First-principles data

LuY₂LaO₆ (#156), tin incorporated on the lutetium sublattice (Sn_Lu), 1-in-4 replacement
functional: DFT-LDA
remark: doubtful
total magnetic moment per cell: 0.269 Bohr magnetons
largest local magnetic moment (spin contribution): 0.084 Bohr magnetons